compound; space group; case; theory; remark; result
the Rh vacancy on Si-terminated B20 RhSi(110); -; ideal cut, lowest-energy termination; r²SCAN; "this method missed its lab check on pure metals' adatoms; a lower path may exist"; "migration barrier parallel to [001] 2.24 eV; E_f + Em, diffusion ∥ [001], stoichiometric, 300 °C 2.95 eV; migration energy Em for motion across [001] 2.19 eV; E_f + Em, diffusion ⊥ [001], stoichiometric, 300 °C 2.90 eV"
gaseous GaMe3(NHMe2); -; name: (dimethylamine)trimethylgallium; ωB97M-V without VV10//ωB97X-D3(BJ); not checked against measurements; static isotropic electronic polarizability α_iso 15.6 Å³
cerium-doped ZrO2 in the polar Pca2_1 phase, Ce on 6.25% of cation sites; -; (111) film at -1% biaxial strain, one quasi-random Zr30Ce2O64 cell, single domain, axis 1 the long one and 3 along the polarization as counted from fluorite; GGA-PBEsol; not checked against measurements; "elastic tensor component C44 80 GPa; elastic tensor component C55 83 GPa; elastic tensor component C66 118 GPa"
clean tungsten (110) surface; -; "reaction MoOCl4 → MoOCl3* + Cl* at a full inhibitor layer of butanal (bound by butanal → C4H7O* + ½ H2; 4.0 per nm²), 1.48 nm² cell, gas at 10 Pa"; transition-state theory on optB88-vdW//r2SCAN+rVV10; "not checked against measurements; from a constrained structure, not a true saddle; the adsorbed precursor is ionized, so this holds only at about one per cell; the inhibitors move aside, over an unknown barrier; the top may be a constrained point on the way into the layer; with estimated vibrations"; base-10 logarithm of the unimolecular rate constant from the adsorbed state in s⁻¹ at 400 °C 9.9
reaction Ti(cyclo[CCHCHCHCH])(N(CH3)2)3* → Ti(N(CH3)2)3* + cyclo[CCHCHCHCH]* on Si-terminated TiSi(210) (axes b < c < a); -; -; harmonic transition-state theory on r2SCAN+rVV10//rev-vdW-DF2; the same calculation in rev-vdW-DF2 missed its lab check on barriers; "lg(k_fwd/s⁻¹) at 200 °C 1.5; lg(k_fwd/s⁻¹) at 300 °C 3.3; lg(k_fwd/s⁻¹) at 400 °C 4.6; log10 of the site-normalized backward rate constant in s⁻¹ at unit coverages, 300 °C -0.9"
tetragonal Ag5RbSe3; P4/nbm; r2SCAN structure; HSE06 + Boltzmann transport with a constant mean free path; "the same calculation in r2SCAN missed its lab check; its Fermi surface is small, so slight doping could change this greatly; a component's sign depends on the scattering that is assumed; so anisotropic that a polycrystal's value can lie far from the mean"; "weak-field ordinary Hall coefficient at 295 K with the magnetic field along the a axis -4870 ×10⁻¹⁰ m³/C; low-field ordinary RH (295 K, H ∥ c) -2340 ×10⁻¹⁰ m³/C; orientationally averaged weak-field ordinary Hall coefficient at 295 K -4020 ×10⁻¹⁰ m³/C"
gas-phase dissociation Mo(cod)(CO)2 → Mo(cod)(CO) + CO; -; cod: 1,5-cyclooctadiene; PBE0-D3(BJ)//ωB97X-D3(BJ); not checked against measurements; D_0 2.08 eV
the gas-phase ion-pair formation e⁻ + CH2FCF3 → CH2FCF2⁺ + F⁻ + e⁻; -; parent molecule: 1,1,1,2-tetrafluoroethane; B2GP-PLYP-D3(BJ)//ωB97X-D3(BJ); not checked against measurements; thermodynamic threshold (T = 0 K) 10.24 eV
cubic Fe; Im-3m; decohesion at a (110) layer of tin atoms substituting for iron, 4.55 Sn per nm² or 1 per 4 primitive cells of the plane, neutral cell, cut between atomic planes 1.97 Å apart, with Sn on the relaxed surface after cleaving; GGA-PBEsol; -; "Bader charge on Sn 0.11 e; minimum Sn-Fe distance 2.55 angstrom; Sn height above the topmost host atom 0.72 angstrom; magnetic moment on the Sn atom 0.11 μ_B"
HBr adsorbed on bare hexagonal La2O3(0001); -; coverage 0.83 per nm², intact; rev-vdW-DF2//r2SCAN+rVV10; "not checked against measurements; at best metastable, as a reacted form is lower in r2SCAN+rVV10"; energy of adsorption, negative when adsorption is favorable -0.27 eV
N(CH3)2 on Si-terminated CoSi2(111); -; -; rev-vdW-DF2; -; "shortest N–Si bond length between adsorbate and surface 1.82 angstrom; shortest N–Co bond length between adsorbate and surface 2.15 angstrom; longest C-H bond length in the adsorbate 1.10 angstrom; C–N bond length in the adsorbate 1.47 angstrom"
amorphous indium gallium zinc oxide with an atomic ratio of In:Ga:Zn = 5:1:6; -; "O atom (neighbours Zn at 1.91 Å (which has 3 O), Zn at 1.99 Å (4 O), Zn at 2.14 Å (4 O), In at 2.32 Å (6 O); 2.78 Å from the defect) at an O vacancy (charge +1; the missing O was bonded to 1 In and 2 Zn; nearest metals Zn at 1.9 Å, Zn at 1.9 Å, In at 2.3 Å, Zn at 2.8 Å and Zn at 3.1 Å)"; HSE06 on r2SCAN geometries; "not checked against measurements; a learned potential made the glass; it may ionize in a larger cell; this form is never the stable one in HSE06"; "Fermi contact coupling A_iso of ¹⁷O -43.4 MHz; smallest-magnitude principal component of the oxygen-17 hyperfine interaction -34.6 MHz; principal value of A(¹⁷O) with the second-largest magnitude -35.1 MHz; largest-magnitude ¹⁷O A-tensor principal component -60.6 MHz"